DFT results

When Pt at the Ni position (Pt_Ni) in orthorhombic CaGa4Ni (Pmma) (substitution level 1/4) is calculated with DFT-HSE06, the density of states within about 0.4 eV of the Fermi level is 0.252 states/eV per atom. When Si at the Sb position (Si_Sb) in half-Heusler MnRhSb (substitution level 1/8) is calculated with DFT-r2SCAN, the substitution energy is 0.46 eV. We ran r2SCAN+D3(BJ)-ATM on Ge at the Sn position (Ge_Sn) in monoclinic Cu2HgSSe3Sn (Cm) (substitution level 1/4) and found that its substitution energy is 0.29 eV. When the (101) surface of Sc3Co2Zn (P4/mmm) (11.8 Å film) is calculated with DFT-r2SCAN, the work function is 3.56 eV.